DFT results

Hf4Mn3Co (space group P2/m, monoclinic) by r2SCAN -> bare plasma frequency ω_pl 2.29 eV, rms electron group velocity at E_F 2.14 ×10⁵ m/s, figure of merit ρ_0λ 22.3 ×10⁻¹⁶ Ω m², lowest plasma frequency ω_p 1.87 eV, maximum plasma energy ħω_p 2.77 eV, resistivity–mean free path product along the best axis 16.4 ×10⁻¹⁶ Ω m²
Y5IrCu4 (space group P4/mmm) by r2SCAN -> bare plasma frequency ω_pl 4.46 eV, rms electron group velocity at E_F 4.92 ×10⁵ m/s, figure of merit ρ_0λ 13.0 ×10⁻¹⁶ Ω m², lowest plasma frequency ω_p 3.72 eV, maximum plasma energy ħω_p 4.79 eV, resistivity–mean free path product along the best axis 11.0 ×10⁻¹⁶ Ω m²
LaPdAg (space group P-62m, hexagonal) by r2SCAN -> bare plasma frequency ω_pl 3.54 eV, rms electron group velocity at E_F 4.51 ×10⁵ m/s, figure of merit ρ_0λ 19.0 ×10⁻¹⁶ Ω m², lowest plasma frequency ω_p 3.42 eV, maximum plasma energy ħω_p 3.76 eV, resistivity–mean free path product along the best axis 17.3 ×10⁻¹⁶ Ω m²
Nb2V3B6 (space group Cmmm, orthorhombic) by r2SCAN -> bare plasma frequency ω_pl 4.15 eV, rms electron group velocity at E_F 4.39 ×10⁵ m/s, figure of merit ρ_0λ 13.3 ×10⁻¹⁶ Ω m², lowest plasma frequency ω_p 3.65 eV, maximum plasma energy ħω_p 4.40 eV, resistivity–mean free path product along the best axis 11.3 ×10⁻¹⁶ Ω m²
SrNiCu (space group P-6m2) by r2SCAN -> bare plasma frequency ω_pl 4.35 eV, rms electron group velocity at E_F 5.44 ×10⁵ m/s, figure of merit ρ_0λ 14.4 ×10⁻¹⁶ Ω m², lowest plasma frequency ω_p 3.36 eV, maximum plasma energy ħω_p 4.77 eV, resistivity–mean free path product along the best axis 11.3 ×10⁻¹⁶ Ω m²
LaRh5Si2 (space group Immm, orthorhombic) by r2SCAN -> bare plasma frequency ω_pl 3.77 eV, rms electron group velocity at E_F 4.31 ×10⁵ m/s, figure of merit ρ_0λ 16.0 ×10⁻¹⁶ Ω m², lowest plasma frequency ω_p 3.38 eV, maximum plasma energy ħω_p 4.34 eV, resistivity–mean free path product along the best axis 12.9 ×10⁻¹⁶ Ω m²
LaMg6Zn2 (space group P4/mmm, tetragonal) by r2SCAN -> bare plasma frequency ω_pl 5.06 eV, rms electron group velocity at E_F 7.32 ×10⁵ m/s, figure of merit ρ_0λ 14.9 ×10⁻¹⁶ Ω m², lowest plasma frequency ω_p 4.64 eV, maximum plasma energy ħω_p 5.25 eV, resistivity–mean free path product along the best axis 14.0 ×10⁻¹⁶ Ω m²
La3Ni3Ga (space group Cmcm, orthorhombic) by r2SCAN -> bare plasma frequency ω_pl 2.70 eV, rms electron group velocity at E_F 2.65 ×10⁵ m/s, figure of merit ρ_0λ 19.4 ×10⁻¹⁶ Ω m², lowest plasma frequency ω_p 2.35 eV, maximum plasma energy ħω_p 3.14 eV, resistivity–mean free path product along the best axis 14.9 ×10⁻¹⁶ Ω m²